Computed values

crystal & space group & system & functional & remark & result \\
\hline
elemental silicon (Si) & C2/m, #12 & neutral vacancy ($\mathrm{V_{Si}}$) (site 3 of 4), 48-atom simulation cell, with respect to the elemental phases & SCC-DFTB (tight binding) & doubtful & formation energy 3.71 eV \\
spinel CdY$_2$Se$_4$ & Fd$\bar{3}$m, #227 & - & MACE-MPA-0+D3(BJ) (machine-learned potential) & - & highest zone-centre vibration of the computed cell 218.7 cm⁻¹ \\
MoNbTa$_4$C$_6$ & Cm, #8 & - & PET-MAD-S 1.6 (machine-learned potential) & doubtful: the cell and its end members may not have kept one structure & energy of mixing from Ta2MoC3 and Ta2NbC3 in the C2/m structure 2.867 meV/atom \\
ordered Zr$_{0.5}$Ti$_{0.5}$N & P4/mmm, #123 & (110) surface plane, 6.6 Å thick & LDA (VWN) & doubtful: it includes the strain energy of another functional's geometry & surface energy 1.67 J/m² \\
indium monoiodide (InI) & Cmcm, #63 & (001) surface plane, 11.7 Å thick & HSE06@PBE & - & ionization energy 5.66 eV \\
MgZnO2 & R-3m & neutral Mg vacancy, 32-atom cell & PBE & - & mean outward shift of the defect site's first shell of neighbours 0.139 Å; largest shift of a host atom 0.168 Å \\
TiGeSi & C2/c & (001) surface, 8.6 Å film & PBEsol & - & surface energy 1.94 J/m² \\
CdSiCTe & P3m1, #156 & (11$\bar{2}$0) surface plane, 7.7 Å thick & PBEsol & - & ionization energy 4.70 eV \\
Li4SnO4 & P-1 & - & PBEsol0 & - & calculated band gap 3.50 eV \\
titanium monosilicide (TiSi) & Cmmm, #65 & (010) surface plane, 4.1 Å thick & LDA & - & mean distance to the nearest neighbour 2.585 Å; distance between the film's outermost nuclei 2.056 Å; shortest distance between two atoms 2.567 Å \\
CuMgAs & P4/nmm, #129 & (001) surface plane, 18.7 Å thick & PET-MAD-S 1.6 (machine-learned potential) & - & surface energy 0.72 J/m² \\
InGaAlP3 & P3m1 & (11-20) surface, 7.9 Å film & HSE06@PBE & - & calculated band gap 2.01 eV \\
ordered Sc$_{0.5}$Al$_{0.5}$N & P3m1, #156 & (11$\bar{2}$0) surface plane, 10.0 Å thick & PBE & - & calculated band gap 2.17 eV \\
cerium monosilicide (CeSi) & Pnma, #62 & (001) surface plane, 5.9 Å thick & PBE & - & work function 2.96 eV \\
In$_3$P$_2$As & P3m1, #156 & (11$\bar{2}$0) surface plane, 6.3 Å thick & PBEsol & - & electron affinity 4.63 eV \\
SnTiSe$_4$ & P$\bar{3}$m1, #164 & Sb on the Se site ($\mathrm{Sb_{Se}}$) (next to 3 Ti), on 1 of 16 sublattice sites & PET-OMAD-S (machine-learned potential) & doubtful: it includes the strain energy of another functional's geometry & substitution energy 1.63 eV \\